{"compound": "monoclinic W₂MoBaSe₃", "space_group": "#11", "method": "PET-MAD-S 1.6 (machine-learned potential)", "isotropic shear modulus μ (Hill approximation) [GPa]": 29.20, "VRH Young's modulus [GPa]": 74.02, "Γ-point frequency of the computational cell's topmost phonon branch [cm^-1]": 253.6, "enthalpy of mixing ΔH_mix from the P63/m end members BaMo₃Se₃ and BaW₃Se₃ [meV atom⁻¹]": -1.274, "Poisson's ratio (Voigt–Reuss–Hill average)": 0.267, "polycrystalline longitudinal sound velocity [km s⁻¹]": 3.248}
{"compound": "(100) tetragonal PdSrP surface", "space_group": "#109", "system": "6.3 Å film", "method": "r2SCAN", "WF [eV]": 3.57}